1. aqueous conversion of [Co(C3H6NO2)(H2O)4]⁺ (octahedral, quartet, ligand bound by 1 amine N and 1 carboxyl O) to [Co(C3H6NO2)(H2O)5]⁺ (octahedral, quartet, ligand bound by 1 amine N), balanced by liquid water; ligand, in any protonation state: L-alaninate: PBE0-D3(BJ)/SMD//B3LYP-D4 with no outer waters (remark: not checked against measurements) ΔG°(25 °C) 36.9 kJ mol⁻¹
2. aqueous-phase ligand exchange equilibrium [Al(H2O)6]³⁺ + NH2OH ⇄ [Al(NH2OH)(H2O)5]³⁺ + H2O, ligand, in any protonation state: hydroxylamine: PBE0-D3(BJ)/SMD//B3LYP-D4 with 12 explicit outer waters (remark: the same calculation in ωB97M-V/SMD missed its lab check; the method's mean absolute error on like measurements is 2.2 log units) log10 of the association constant at 25 °C 4.9
3. O_C in the Ti3AlC(001)/m-HfO2(001)/Ti3AlC(001) stack, electrode site coordinated to 6 Ti, 2.1 Å in from interface 1, density per area 7.5×10¹³ cm⁻²: DFT (PBEsol) (remark: one site in one model; the oxide holds a little charge at the Fermi level; only its sign was checked against measurements) ΔΦB,n (> 0 when the effective work function increases) 0.01 eV
4. polar Pca2₁ phase of ZrO2 with 6.25 cat.% Ge, (001) film with εxx = εyy = -1% in the film plane, one Zr30Ge2O64 SQS supercell, homogeneous reversal via space group Pbcm, O atoms traversing the cation planes: DFT-LDA (remark: not checked against measurements) barrier height for polarization switching 129.5 meV per formula unit, energy difference between the reversed and initial states at fixed dopant positions 0.5 meV per formula unit, spontaneous polarization Ps (half the switched charge along c) 74.7 μC cm⁻²
5. aminated monoclinic HfO2(001), with 3.8 bridging NH2 and 3.8 bridging OH per nm², reaction N-H* + MoO2Cl2 → N-MoO2Cl* + HCl (first ligand exchange), 1.06 nm² slab cell: ωB97M-V//r²SCAN+rVV10 (remark: r2SCAN+rVV10 missed its lab check on barriers; a higher saddle may lie on the way; a lower path may exist) activation energy with respect to the adsorbed reactant 1.72 eV, ETS relative to separated reactants -0.28 eV, Eb,rev from an intermediate state 1.06 eV, energetic span of the reaction path, desorption included (largest rise from any state to a later one) 2.15 eV
6. a-InGaZnO (In:Ga:Zn = 1:1:2), Zn atom (neighbours O at 1.83, 1.91 and 2.20 Å; H at 1.65 Å; nearest metal Ga at 2.74 Å; 1.65 Å from the defect) at an O vacancy holding one H (charge +1; as H on metal; the missing O was bonded to 1 In and 3 Zn; nearest metals Zn at 1.8 Å, In at 2.1 Å, Zn at 2.3 Å, Zn at 2.5 Å and Zn at 3.6 Å): r²SCAN ΔSCF (remark: not checked against measurements; a learned potential made the glass; without the cell's charged background, about 0.2 eV higher per unit of positive charge) ΔBE(Zn 2p) relative to the Zn mean in the defect-free film 0.36 eV
7. CHCHC* dissociation into CHC* + CH* on the silicon-terminated (210) surface of TiSi (b < c < a setting): harmonic transition-state theory on RPBE//rev-vdW-DF2 log10 kf(200 °C) in s⁻¹ -0.8, log10 kf(300 °C) in s⁻¹ 1.7, log10 kf(400 °C) in s⁻¹ 3.4, log10 of the reverse reaction rate per site in s⁻¹ at unit coverages and 300 °C 6.4
8. amorphous InGaZnO4 generated with a cooling rate of 270 K/ps, O atom (neighbours Ga at 1.85 Å (which has 5 O), Zn at 1.99 Å (3 O), In at 2.10 Å (6 O); 2.76 Å from the defect) at an O vacancy holding one H (charge +1; as H on metal; the missing O was bonded to 2 In and 2 Zn; nearest metals Zn at 1.8 Å, Zn at 1.8 Å, In at 2.6 Å, In at 2.7 Å and Ga at 2.8 Å): HSE06 on r²SCAN geometries (remark: such values missed their lab check; a learned potential made the glass) ¹⁷O quadrupole coupling constant (C_Q) 2.93 MHz, electric field gradient asymmetry parameter 0.77